DFT results

According to r2SCAN, yttrium oxyorthogermanate (Pnma, No. 62) has a 1D u_rms(Y) at 298 K of 0.064 angstrom, a 1D u_rms(Ge) at 298 K of 0.058 angstrom and a 1D u_rms(O) at 298 K of 0.076 angstrom.
At the r²SCAN+rVV10 level, Rb2PdSe2 (Immm) shows a 1D u_rms(Rb) at 298 K of 0.141 angstrom, a 1D u_rms(Pd) at 298 K of 0.102 angstrom and a 1D u_rms(Se) at 298 K of 0.115 angstrom.
According to r2SCAN, AuRhF6 (R-3, No. 148) has a 1D u_rms(Au) at 298 K of 0.090 angstrom, a 1D u_rms(Rh) at 298 K of 0.087 angstrom and a 1D u_rms(F) at 298 K of 0.122 angstrom.
According to r2SCAN, Sc5Ge3 (P63/mcm) has a 1D u_rms(Sc) at 298 K of 0.080 angstrom and a 1D u_rms(Ge) at 298 K of 0.078 angstrom.
At the r2SCAN level, ruthenium monosilicide (C2/m, No. 12) shows a 1D u_rms(Ru) at 298 K of 0.057 angstrom and a 1D u_rms(Si) at 298 K of 0.066 angstrom.
According to r²SCAN+rVV10, SrCaTe2 (P4/mmm) has a 1D u_rms(Sr) at 298 K of 0.104 angstrom, a 1D u_rms(Ca) at 298 K of 0.117 angstrom and a 1D u_rms(Te) at 298 K of 0.104 angstrom.
According to r²SCAN+U+rVV10, CoTeO4 (P2/m, No. 10) has a 1D u_rms(Co) at 298 K of 0.098 angstrom, a 1D u_rms(Te) at 298 K of 0.077 angstrom and a 1D u_rms(O) at 298 K of 0.091 angstrom.
At the r2SCAN level, Sr4RhTaO8 (Cmmm) shows a 1D u_rms(Sr) at 298 K of 0.085 angstrom, a 1D u_rms(Rh) at 298 K of 0.050 angstrom, a 1D u_rms(Ta) at 298 K of 0.054 angstrom and a 1D u_rms(O) at 298 K of 0.094 angstrom.
According to r2SCAN, wurtzite aluminum nitride (P6_3mc, No. 186) has a 1D u_rms(Al) at 298 K of 0.055 angstrom and a 1D u_rms(N) at 298 K of 0.058 angstrom.
According to r²SCAN+U, BaMn2(PO4)2 (R-3, No. 148) has a 1D u_rms(Ba) at 298 K of 0.099 angstrom, a 1D u_rms(Mn) at 298 K of 0.087 angstrom, a 1D u_rms(P) at 298 K of 0.071 angstrom and a 1D u_rms(O) at 298 K of 0.093 angstrom.
According to r2SCAN, M-yttrium tantalate has a 1D u_rms(Y) at 298 K of 0.063 angstrom, a 1D u_rms(Ta) at 298 K of 0.057 angstrom and a 1D u_rms(O) at 298 K of 0.077 angstrom.
According to r2SCAN, CuAlSeS (Cc, No. 9) has a 1D u_rms(Cu) at 298 K of 0.124 angstrom, a 1D u_rms(Al) at 298 K of 0.092 angstrom, a 1D u_rms(Se) at 298 K of 0.090 angstrom and a 1D u_rms(S) at 298 K of 0.091 angstrom.
At the r2SCAN level, SrAg2 (Imma, No. 74) shows a 1D u_rms(Sr) at 298 K of 0.116 angstrom and a 1D u_rms(Ag) at 298 K of 0.125 angstrom.
At the r2SCAN level, Ag2Al2SeS3 (C2, No. 5) shows a 1D u_rms(Ag) at 298 K of 0.170 angstrom, a 1D u_rms(Al) at 298 K of 0.104 angstrom, a 1D u_rms(Se) at 298 K of 0.116 angstrom and a 1D u_rms(S) at 298 K of 0.114 angstrom.
At the r²SCAN+rVV10 level, CsTlY2S4 (P-6m2, No. 187) shows a 1D u_rms(Cs) at 298 K of 0.119 angstrom, a 1D u_rms(Tl) at 298 K of 0.146 angstrom, a 1D u_rms(Y) at 298 K of 0.088 angstrom and a 1D u_rms(S) at 298 K of 0.094 angstrom.
At the r2SCAN level, La3CuSiS7 (P6_3, No. 173) shows a 1D u_rms(La) at 298 K of 0.085 angstrom, a 1D u_rms(Cu) at 298 K of 0.109 angstrom, a 1D u_rms(Si) at 298 K of 0.083 angstrom and a 1D u_rms(S) at 298 K of 0.091 angstrom.
At the r2SCAN level, Ca4RuO6 (R-3c, No. 167) shows a 1D u_rms(Ca) at 298 K of 0.079 angstrom, a 1D u_rms(Ru) at 298 K of 0.057 angstrom and a 1D u_rms(O) at 298 K of 0.085 angstrom.
At the r2SCAN level, Ag3Ge5P6 (I-43m, No. 217) shows a 1D u_rms(Ag) at 298 K of 0.170 angstrom, a 1D u_rms(Ge) at 298 K of 0.088 angstrom and a 1D u_rms(P) at 298 K of 0.086 angstrom.
At the r²SCAN+U level, KBaFeO3 (Cmce, No. 64) shows a 1D u_rms(K) at 298 K of 0.139 angstrom, a 1D u_rms(Ba) at 298 K of 0.098 angstrom, a 1D u_rms(Fe) at 298 K of 0.085 angstrom and a 1D u_rms(O) at 298 K of 0.124 angstrom.
At the r2SCAN level, Ba2CuOsO6 (I4/mmm, No. 139) shows a 1D u_rms(Ba) at 298 K of 0.088 angstrom, a 1D u_rms(Cu) at 298 K of 0.086 angstrom, a 1D u_rms(Os) at 298 K of 0.067 angstrom and a 1D u_rms(O) at 298 K of 0.101 angstrom.
According to r²SCAN+rVV10, KAmSe4 (P4/nbm, No. 125) has a 1D u_rms(K) at 298 K of 0.141 angstrom, a 1D u_rms(Am) at 298 K of 0.097 angstrom and a 1D u_rms(Se) at 298 K of 0.107 angstrom.
According to r2SCAN, Ba3MgGeN4 (Pnna, No. 52) has a 1D u_rms(Ba) at 298 K of 0.100 angstrom, a 1D u_rms(Mg) at 298 K of 0.083 angstrom, a 1D u_rms(Ge) at 298 K of 0.075 angstrom and a 1D u_rms(N) at 298 K of 0.100 angstrom.
At the r2SCAN level, Cs2Co3S4 (Ibam, No. 72) shows a 1D u_rms(Cs) at 298 K of 0.135 angstrom, a 1D u_rms(Co) at 298 K of 0.107 angstrom and a 1D u_rms(S) at 298 K of 0.110 angstrom.
At the r2SCAN level, SrZnZr2N4 (Cmcm, No. 63) shows a 1D u_rms(Sr) at 298 K of 0.079 angstrom, a 1D u_rms(Zn) at 298 K of 0.064 angstrom, a 1D u_rms(Zr) at 298 K of 0.071 angstrom and a 1D u_rms(N) at 298 K of 0.074 angstrom.
At the r2SCAN level, Tl2AcPu3O12 (R-3m, No. 166) shows a 1D u_rms(Tl) at 298 K of 0.174 angstrom, a 1D u_rms(Ac) at 298 K of 0.099 angstrom, a 1D u_rms(Pu) at 298 K of 0.082 angstrom and a 1D u_rms(O) at 298 K of 0.122 angstrom.
According to r²SCAN+U, RbV(SO4)2 (R-3, No. 148) has a 1D u_rms(Rb) at 298 K of 0.157 angstrom, a 1D u_rms(V) at 298 K of 0.092 angstrom, a 1D u_rms(S) at 298 K of 0.093 angstrom and a 1D u_rms(O) at 298 K of 0.118 angstrom.
According to r2SCAN, Na2BeSe2 (Ibam, No. 72) has a 1D u_rms(Na) at 298 K of 0.148 angstrom, a 1D u_rms(Be) at 298 K of 0.116 angstrom and a 1D u_rms(Se) at 298 K of 0.113 angstrom.
At the r2SCAN level, MgCdPu2O8 (Cmmm, No. 65) shows a 1D u_rms(Mg) at 298 K of 0.083 angstrom, a 1D u_rms(Cd) at 298 K of 0.082 angstrom, a 1D u_rms(Pu) at 298 K of 0.063 angstrom and a 1D u_rms(O) at 298 K of 0.093 angstrom.
At the r2SCAN level, MgZnNI (Pnma) shows a 1D u_rms(Mg) at 298 K of 0.119 angstrom, a 1D u_rms(Zn) at 298 K of 0.112 angstrom, a 1D u_rms(N) at 298 K of 0.091 angstrom and a 1D u_rms(I) at 298 K of 0.116 angstrom.
According to r²SCAN+rVV10, BiAlO3 (R-3) has a 1D u_rms(Bi) at 298 K of 0.101 angstrom, a 1D u_rms(Al) at 298 K of 0.100 angstrom and a 1D u_rms(O) at 298 K of 0.109 angstrom.
At the r²SCAN+rVV10 level, Rb2MnTe2 (Ibam) shows a 1D u_rms(Rb) at 298 K of 0.169 angstrom, a 1D u_rms(Mn) at 298 K of 0.141 angstrom and a 1D u_rms(Te) at 298 K of 0.152 angstrom.
At the r²SCAN+rVV10 level, MgHg3S4 (P-43m) shows a 1D u_rms(Mg) at 298 K of 0.131 angstrom, a 1D u_rms(Hg) at 298 K of 0.190 angstrom and a 1D u_rms(S) at 298 K of 0.137 angstrom.